Rb2Be(SO4)2·2H2O (P21/c): theory against experiment

Density: calculated: r²SCAN 2.72 g/cm³ | measured: 2.722 g/cm³ (calculated from X-ray cell)